ZrSi2-type HfSi2, neutral H_i defect, 30-atom host supercell / DFT-PBEsol / density of states within about 0.4 eV of the Fermi level: 0.283 states/eV per atom
monoclinic AlNO4(0 0 1) (space group P21), 7.9 Å thin film / PW91 / electron affinity: 6.51 eV
trigonal GaInScN3 (space group P3m1), neutral N_i defect, 24-atom host supercell / DFT-PBE / computed widest gap near the Fermi level: 0.321 eV / computed gap between filled and empty levels: 0.000 eV
In3Y, film with its surfaces parallel to the (111) planes, approximately 11 Å thick / DFT-PBE / work function: 3.94 eV
orthorhombic LaSO(1 1 0) (space group Cmce), 13.4 Å thin film / DFT-PBEsol / electron affinity: 1.78 eV
monoclinic Pb2Sn2P2BrCl (space group P2/m) / DFT (LDA) / volume: 26.1 Å³ per atom
orthorhombic NbTaAsP(0 1 0) (space group Imm2), 5.1 Å thin film / DFT-PBEsol / density of states within about 0.2 eV of the Fermi level: 1.057 states/eV per atom
monoclinic GeSiO4 (space group P21/c), neutral Si_Ge defect, 36-atom supercell, elemental reference states / PET-OMat-S (machine-learned potential) / formation energy: -2.89 eV
Sn2GeSe6 (space group C2/m), sheet, 1 layer / vdW-DF-cx (remark: doubtful: it includes the strain energy of another functional's geometry) / formation energy: -0.21 eV per atom
NbWO4 (space group Cmmm) / DFT-PBEsol / density of states within about 0.2 eV of the Fermi level: 0.498 states/eV per atom
WMoSi4, (100) film, about 8 Å thick ({001} on the underlying tetragonal axes), with As for the outermost Si / DFT-r2SCAN / work function: 4.89 eV
monoclinic PtSnSSe3 (space group Pm), isolated sheet, 2-layer / DFT-PBE (remark: doubtful) / electron affinity: 4.59 eV
monoclinic Ni3Te2(0 1 0) (space group P21/m), 5.7 Å thin film / DFT-PBE / work function: 4.59 eV
CoNiSi2 (space group P21), (001) surface, 13.3 Å film / DFT-PBE / density of states within about 0.2 eV of the Fermi level: 0.475 states/eV per atom
monoclinic Pt8Ge3Si5 (space group Pm), Sb_Ge defect (next to 2 Ge and 6 Pt), substituted fraction x = 1/6 / DFT-PBE / density of states within about 0.4 eV of the Fermi level: 0.305 states/eV per atom
tetragonal CuBiSeO (space group P4/nmm), neutral V_Se defect, 32-atom supercell, elemental reference states / PET-OMat-S+D3(BJ) (machine-learned potential) / formation energy: 2.64 eV